compound & symmetry & case & method & result \\
\hline
(010) CdHgZnS$_{3}$ surface & Imm2, no. 44 & 7.9 Å slab & DFT-LDA & electron affinity 4.66 eV \\
(11-20) AlNbN$_{2}$ surface & R-3m, no. 166 & 8.6 Å slab & DFT-LDA & density of states within about 0.2 eV of the Fermi level 0.212 states/eV per atom \\
(100) Ru$_{2}$CoAl$_{3}$ surface & Cmmm, no. 65 & 8.3 Å slab & rev-vdW-DF2 & density of states within about 0.2 eV of the Fermi level 0.912 states/eV per atom \\
(110) ordered Ge$_{0.25}$Si$_{0.75}$ surface & Pmma, no. 51 & 6.9 Å film with H-terminated surfaces & r2SCAN meta-GGA & ionization energy 5.58 eV \\